First-principles data

Task: estimate the optPBE-vdW result for ordered Ba₀.₅Sr₀.₅F (C2/m).
Answer: D(E) averaged from about 0.4 eV below to about 0.4 eV above E_F 0.373 states/eV per atom

Q: What does HSE06 hybrid DFT give for ordered ScP₀.₂₅Sb₀.₇₅ (Cmmm) (remark: doubtful: it includes the strain energy of another functional's geometry)?
A: The E_form is -1.22 eV/atom.

Task: estimate the OFR2 result for argutite (GeO₂) (-2.25% biaxial strain in the (110) plane).
Answer: E(ε) − E(0) 21.07 meV atom⁻¹ and average in-plane normal stress (+ tensile, − compressive) -16.31 GPa

Q: What does DFT (PBEsol) give for HfSi₂ (P6₄22) (on the lattice of TaSi2)?
A: The phonon resistivity ρ_ph perpendicular to c at room temperature is 11.45 uOhm cm, the c-axis electron-phonon resistivity at room temperature is 15.21 uOhm cm, the dimensionless electron–phonon coupling λ_el-ph is 0.343 and the electronic MFP λ_e (T = 300 K) is 10.39 nm.
In the lab, unstrained HfSi2 (Cmcm) shows a resistivity of 62 μΩ cm (bulk cast sputtering target). In the lab, unstrained HfSi2 (orthorhombic, Cmcm) shows a resistivity of 60 μΩ cm (298 K).